Simulation summary

melt-quenched amorphous InGaZnO4 (quench rate 270 K/ps), Zn atom (neighbours O at 1.89, 1.91, 1.93 and 2.08 Å; nearest metal Ga at 2.78 Å; 4.06 Å from the defect) at an O vacancy (charge +1; the missing O was bonded to 2 In and 1 Ga; nearest metals Ga at 1.8 Å, In at 2.0 Å, In at 2.5 Å, Ga at 3.5 Å and In at 3.5 Å) by LAK on r2SCAN geometries (remark: a learned potential made the glass; this form is never the stable one in HSE06) → atomic s spin population ρs in the PAW sphere 0.002 electrons, atomic p spin population (PAW sphere) 0.003 electrons, d-orbital spin population in the atom's PAW sphere 0.002 electrons
amorphous In-Zn-O with In:Zn = 1:2, Zn atom (neighbours O at 1.95, 1.96, 1.98 and 2.04 Å; nearest metal Zn at 2.74 Å; 3.92 Å from the defect) at an O vacancy holding one H (charge 0; as H on metal; the missing O was bonded to 4 Zn; nearest metals Zn at 1.7 Å, Zn at 1.8 Å, Zn at 2.3 Å, Zn at 3.2 Å and Zn at 3.4 Å) by LAK on r2SCAN geometries (remark: a learned potential made the glass; this form is never the stable one in HSE06) → atomic s spin population ρs in the PAW sphere -0.002 electrons, atomic p spin population (PAW sphere) 0.001 electrons, d-orbital spin population in the atom's PAW sphere 0.013 electrons
a-In–Ga–Zn–O with cation ratio In:Ga:Zn = 1:3:2, Zn atom (neighbours O at 1.92, 1.94 and 2.05 Å; nearest metal Ga at 2.70 Å; 2.34 Å from the defect) at an O vacancy (charge +1; the missing O was bonded to 1 In, 1 Ga and 1 Zn; nearest metals In at 2.3 Å, Zn at 2.3 Å, Ga at 2.6 Å, Zn at 3.2 Å and Ga at 3.6 Å) by r²SCAN (remark: a learned potential made the glass; it may ionize in a larger cell; this form is never the stable one in HSE06) → atomic s spin population ρs in the PAW sphere 0.041 electrons, atomic p spin population (PAW sphere) 0.030 electrons, d-orbital spin population in the atom's PAW sphere 0.003 electrons
Ga2O3 in the amorphous phase, Ga atom (neighbours O at 1.87, 1.92, 1.92 and 1.92 Å; nearest metal Ga at 2.77 Å; 1.81 Å from the defect) at an O vacancy (charge +1; the missing O was bonded to 3 Ga; nearest metals Ga at 1.5 Å, Ga at 1.8 Å, Ga at 2.3 Å, Ga at 3.2 Å and Ga at 3.3 Å) by HSE06 on r2SCAN geometries (remark: a learned potential made the glass; this form is never the stable one in HSE06) → atomic s spin population ρs in the PAW sphere 0.041 electrons, atomic p spin population (PAW sphere) 0.071 electrons, d-orbital spin population in the atom's PAW sphere 0.018 electrons
a-In–Ga–Zn–O with cation ratio In:Ga:Zn = 1:4:1, Ga atom (neighbours O at 1.87, 1.88, 1.89, 1.99 and 2.12 Å; nearest metal Zn at 2.88 Å; 2.62 Å from the defect) at interstitial H (charge 0; as H on metal; nearest metals Zn at 2.0 Å, Ga at 2.1 Å, Ga at 2.6 Å, Ga at 2.9 Å and Ga at 3.2 Å) by r²SCAN (remark: a learned potential made the glass; this form is never the stable one in HSE06) → atomic s spin population ρs in the PAW sphere -0.002 electrons, atomic p spin population (PAW sphere) -0.003 electrons, d-orbital spin population in the atom's PAW sphere 0.000 electrons
a-In–Ga–Zn–O with cation ratio In:Ga:Zn = 1:2:1, Ga atom (neighbours O at 1.84, 1.87 and 1.91 Å; nearest metal Ga at 3.04 Å; 1.8 Å from the defect) with the most spin in its sphere at an O vacancy (charge +1; the missing O was bonded to 1 In, 2 Ga and 1 Zn; nearest metals Ga at 1.8 Å, In at 1.9 Å, Ga at 2.5 Å, Zn at 2.6 Å and Ga at 3.8 Å) by HSE06 on r2SCAN geometries (remark: a learned potential made the glass; this form is never the stable one in HSE06) → atomic s spin population ρs in the PAW sphere 0.079 electrons, atomic p spin population (PAW sphere) 0.087 electrons, d-orbital spin population in the atom's PAW sphere 0.009 electrons
amorphous Ga-Zn oxide (Ga:Zn = 1:1), Zn atom (neighbours O at 1.91, 1.94, 2.00 and 2.13 Å; nearest metal Zn at 2.77 Å; 5.2 Å from the defect) at an O vacancy (charge +1; the missing O was bonded to 1 Ga and 3 Zn; nearest metals Ga at 1.9 Å, Zn at 2.5 Å, Zn at 2.6 Å, Zn at 2.7 Å and Ga at 3.6 Å) by r²SCAN (remark: a learned potential made the glass; this form is never the stable one in HSE06) → atomic s spin population ρs in the PAW sphere 0.002 electrons, atomic p spin population (PAW sphere) 0.002 electrons, d-orbital spin population in the atom's PAW sphere 0.002 electrons
amorphous Ga-Zn-O with Ga:Zn = 1:5, O atom (neighbours Zn at 1.98 Å (which has 4 O), Zn at 1.99 Å (4 O), Zn at 2.13 Å (4 O), Zn at 2.15 Å (4 O); H at 2.27 Å; 2.27 Å from the defect) at interstitial H (charge 0; as H on metal; nearest metals Zn at 1.7 Å, Zn at 1.8 Å, Zn at 2.4 Å, Zn at 2.7 Å and Zn at 3.4 Å) by LAK on r2SCAN geometries (remark: a learned potential made the glass; the structure isn't a minimum in HSE06; this form is never the stable one in HSE06) → atomic s spin population ρs in the PAW sphere 0.005 electrons, atomic p spin population (PAW sphere) 0.121 electrons
a-In–Ga–Zn–O with cation ratio In:Ga:Zn = 1:3:6, Zn atom (neighbours O at 1.93, 1.98 and 2.03 Å; H at 1.73 Å; nearest metal Zn at 3.04 Å; 1.73 Å from the defect) at an O vacancy holding one H (charge 0; as H on metal; the missing O was bonded to 1 Ga and 3 Zn; nearest metals Ga at 1.8 Å, Zn at 1.9 Å, Zn at 2.4 Å, Zn at 2.7 Å and Ga at 2.9 Å) by HSE06 on r2SCAN geometries (remark: a learned potential made the glass; it may ionize in a larger cell; this form is never the stable one in HSE06) → atomic s spin population ρs in the PAW sphere 0.020 electrons, atomic p spin population (PAW sphere) 0.019 electrons, d-orbital spin population in the atom's PAW sphere 0.004 electrons
a-In–Ga–Zn–O with cation ratio In:Ga:Zn = 5:1:3, O atom (neighbours Zn at 1.95 Å (which has 4 O), Zn at 1.96 Å (4 O), Zn at 2.04 Å (5 O), In at 2.32 Å (5 O); 3.3 Å from the defect) at an O vacancy (charge +1; the missing O was bonded to 2 In, 1 Ga and 1 Zn; nearest metals In at 2.1 Å, Zn at 2.3 Å, In at 2.6 Å, In at 3.2 Å and Ga at 3.2 Å) by r²SCAN (remark: a learned potential made the glass; it may ionize in a larger cell; this form is never the stable one in HSE06) → atomic s spin population ρs in the PAW sphere 0.008 electrons, atomic p spin population (PAW sphere) 0.066 electrons
a-In–Ga–Zn–O with cation ratio In:Ga:Zn = 10:1:1, O atom (neighbours Ga at 1.84 Å (which has 3 O), In at 2.09 Å (5 O), In at 2.27 Å (6 O); 2.98 Å from the defect) at an O vacancy (charge +1; the missing O was bonded to 2 Ga and 1 Zn; nearest metals Ga at 1.8 Å, Ga at 1.9 Å, Zn at 2.1 Å, Ga at 3.2 Å and In at 3.5 Å) by r²SCAN (remark: a learned potential made the glass; it may ionize in a larger cell; this form is never the stable one in HSE06) → atomic s spin population ρs in the PAW sphere 0.005 electrons, atomic p spin population (PAW sphere) 0.059 electrons
amorphous In-Ga oxide (In:Ga = 1:5), O atom (neighbours Ga at 1.89 Å (which has 3 O), Ga at 1.91 Å (5 O), In at 2.04 Å (6 O); 3.63 Å from the defect) at an O vacancy holding one H (charge 0; as H on metal; the missing O was bonded to 3 Ga; nearest metals Ga at 1.9 Å, Ga at 1.9 Å, Ga at 2.0 Å, Ga at 3.1 Å and Ga at 3.6 Å) by r²SCAN (remark: a learned potential made the glass; this form is never the stable one in HSE06) → atomic s spin population ρs in the PAW sphere 0.007 electrons, atomic p spin population (PAW sphere) 0.050 electrons
a-In–Ga–Zn–O with cation ratio In:Ga:Zn = 4:1:1, O atom (neighbours Zn at 1.94 Å (which has 4 O), Zn at 2.00 Å (4 O), Zn at 2.16 Å (5 O), In at 2.18 Å (6 O); H at 2.21 Å; 2.21 Å from the defect) with the most spin in its sphere at interstitial H (charge 0; as H on metal; nearest metals Zn at 1.7 Å, In at 2.7 Å, In at 2.7 Å, In at 2.8 Å and In at 3.0 Å) by HSE06 on r2SCAN geometries (remark: a learned potential made the glass; this form is never the stable one in HSE06) → atomic s spin population ρs in the PAW sphere 0.007 electrons, atomic p spin population (PAW sphere) 0.244 electrons
amorphous Ga-Zn-O with Ga:Zn = 1:2, H atom (neighbours Ga at 1.55 Å (which has 3 O); nearest O at 2.74 and 2.85 Å) at an O vacancy holding one H (charge 0; as H on metal; the missing O was bonded to 2 Ga and 2 Zn; nearest metals Ga at 1.8 Å, Zn at 2.6 Å, Zn at 2.8 Å, Zn at 3.3 Å and Ga at 3.4 Å) by HSE06 on r2SCAN geometries (remark: a learned potential made the glass; this form is never the stable one in HSE06) → atomic s spin population ρs in the PAW sphere 0.001 electrons
a-In–Ga–Zn–O with cation ratio In:Ga:Zn = 2:3:1, Zn atom (neighbours O at 1.95, 2.11, 2.15, 2.26 and 2.38 Å; H at 1.76 Å; nearest metal Ga at 3.08 Å; 1.76 Å from the defect) at interstitial H (charge 0; as H on metal; nearest metals Zn at 1.8 Å, Ga at 2.6 Å, Ga at 2.7 Å, Ga at 2.9 Å and Zn at 3.1 Å) by LAK on r2SCAN geometries (remark: a learned potential made the glass; this form is never the stable one in HSE06) → atomic s spin population ρs in the PAW sphere 0.006 electrons, atomic p spin population (PAW sphere) 0.017 electrons, d-orbital spin population in the atom's PAW sphere 0.045 electrons
amorphous In-Ga-Zn oxide (In:Ga:Zn = 1:1:4), Ga atom (neighbours O at 1.85, 1.86 and 1.87 Å; nearest metal Zn at 2.90 Å; 1.76 Å from the defect) with the most spin in its sphere at an O vacancy holding one H (charge 0; as H on metal; the missing O was bonded to 1 Ga and 2 Zn; nearest metals Ga at 1.8 Å, Zn at 1.9 Å, Zn at 2.1 Å, Zn at 3.2 Å and Zn at 3.2 Å) by LAK on r2SCAN geometries (remark: a learned potential made the glass; this form is never the stable one in HSE06) → atomic s spin population ρs in the PAW sphere 0.103 electrons, atomic p spin population (PAW sphere) 0.110 electrons, d-orbital spin population in the atom's PAW sphere 0.005 electrons